First-principles data

MgMnAu2, (110) film, about 9 Å thick, with Cd for the outermost Mg by N12 (remark: doubtful) -> spin polarization around the Fermi energy -31.34 %